First-principles data

Compound	Method	Result
TaC gate on 2.5 nm HfO2 with a 0.5 nm SiO2 interfacial layer, 3 C in the oxygen plane and 4 W in the plane of contact	VASP (PBE)	threshold voltage 0.542 V; log10 of the gate leakage -7.35 A/cm²; channel charge 2.31 10¹²/cm²; effective work function 4.75 eV
TiN/2.2 nm HfO2/0.7 nm SiO2 (cap plane: 1 Al + 2 Zr, O-plane vacancies: 3, contact-plane vacancies: 4)	our DFT code (PBE)	threshold voltage 0.218 V; log10 of the gate leakage -5.32 A/cm²; channel charge 6.87 10¹²/cm²; effective work function 4.43 eV; work of separation 8.91 J/m²
WC/HfO2 (2.8 nm)/SiO2 (0.4 nm) gate stack with 1 N in the oxygen plane and 2 Mo plus 2 Pt in the contact plane	our DFT code (LDA)	threshold voltage 0.505 V; log10 of the gate leakage -7.93 A/cm²; channel charge 2.99 10¹²/cm²; effective work function 4.71 eV; work of separation 3.83 J/m²
MoC-gated HfO2/SiO2 (2.5 nm/0.7 nm) dielectric stack with 2 Al on cap-plane sites	drift-diffusion with the PBEsol/HSE06 barrier	threshold voltage -0.730 V; channel charge 21.3 10¹²/cm²
HfN gate on 2.1 nm HfO2 with a 0.5 nm SiO2 interfacial layer, 3 N in the oxygen plane and 4 W in the plane of contact	our DFT code (r²SCAN)	threshold voltage 0.0701 V; log10 of the gate leakage -3.03 A/cm²; effective work function 4.27 eV
ZrN metal gate on 1.8 nm of HfO2 over 0.7 nm of SiO2 with 1 zirconium, 3 nitrogen, 4 hafnium and 2 carbon atoms in the capping, oxygen, contact and second planes respectively	our DFT code (LDA)	threshold voltage -0.231 V; effective work function 3.97 eV; work of separation 8.64 J/m²
TiC on 1.8 nm HfO2 and 0.7 nm SiO2, oxygen plane with 3 N, contact plane with 2 Al and 2 Si	our DFT code (PBE)	threshold voltage 0.746 V; log10 of the gate leakage -7.12 A/cm²; effective work function 4.95 eV; work of separation 6.18 J/m²